Computed values

[ωB97X-D3(BJ)] gas-phase insertion TS for BCl3 + SiF2 → BCl2SiClF2, reaction path with 2S+1 = 1: absolute value of the imaginary frequency = 210 cm⁻¹, overall charge on the first reactant's atoms by Hirshfeld (stockholder) partitioning = -0.04 e